Calculations on a freestanding Hf0.5Zr0.5O2 membrane with (100) faces and 2 cation layers, derived from the polar oIII polymorph (Pca2_1) (polar c axis, alternating Hf and Zr planes, relaxed in-plane lattice parameters, as-cut areas used, clean surfaces labeled by the as-cut polarization) with r2SCAN+rVV10 (remark: not checked against measurements) yield an energy of the parent bulk crystal relative to the bulk monoclinic (P21/c) phase of 38.7 meV per cation. Calculations on a freestanding HfO2 membrane with (001) faces and 6 cation layers, derived from the polar oIII polymorph (Pca2_1) (c as polar axis, F⁻ addition and O → F exchange on the (+) and (−) surfaces respectively, 2 each per 26 Å² cell, surface polarity as cut) with r2SCAN on r2SCAN+rVV10 geometries (remark: not checked against measurements) yield an energy of the parent bulk crystal relative to the bulk monoclinic (P21/c) phase of 61.7 meV per cation. With r2SCAN+rVV10, we obtain for a free-standing (101) film of 3 cation layers cut from tetragonal (P42/nmc) ZrO2 (indexed on a 3.6 × 3.6 × 5.2 Å cell, with 4 × (O replaced by 2 F) on each face per 45 Å² cell) (remark: not checked against measurements) an energy of the parent bulk crystal relative to the bulk monoclinic (P21/c) phase of 60.9 meV per cation.